First-principles data

PET-OMat-S+D3(BJ) (machine-learned potential) run on As2 K2 Li1 Rb3 [R-3m, No. 166] finished: mean atomic volume = 33.1 Å³/atom
HSE06 run on NiAs-type BaO [P6_3/mmc, No. 194] finished: computed minimum vertical band gap = 3.868 eV, median optical transition energy = 9.540 eV; vs measured: BaO (NaCl type, Fm-3m): smallest direct gap = 3.98 eV (single crystal, 2 K, direct gap at X point)
evGW0@r2SCAN run on O8 S1 Se1 Te2 [Cm, No. 8] finished: computed minimum vertical band gap = 4.944 eV
PBEsol run on Ag2 As1 In1 S4 [Aem2, No. 39] finished: ΔH_f = -0.20 eV per atom
r²SCAN run on Ga1 Mn2 O6 V1 [R3, No. 146], +0.8% biaxial strain parallel to (0001) finished: magnetic moment = 1.00 Bohr magnetons per atom
MACE-MPA-0 (machine-learned potential) run on In2 O1 Y4 [P2_1/m, No. 11] (remark: without LO-TO splitting) finished: ω_max(Γ) = 368 cm⁻¹
PBEsol run on As1 Be2 N3 [Cmc2_1, No. 36] finished: CBM effective mass = 0.54 m₀
PBEsol run on MgHf2Ni4Al [P312] finished: mean atomic volume = 14.4 Å³/atom
TM run on Al2 In1 Ru12 [I4/m, No. 87] (remark: doubtful: the average over energy may be far from the value at the Fermi level itself, and can even change the other way) finished: mean density of states in a window of roughly ±0.4 eV centred on E_F = 1.160 states/eV per atom
PBEsol+D3(BJ) run on Al2 Cd3 Sr1 [P6/mmm, No. 191] finished: mean atomic volume = 21.8 Å³/atom
HSE06 run on Ba1 La1 Mn1 O6 Ru1 [I-4, No. 82] finished: max. atomic spin moment m_s = 3.732 Bohr magnetons
WC run on Y2Si2O7 [P21/m] finished: computed energy band gap = 5.30 eV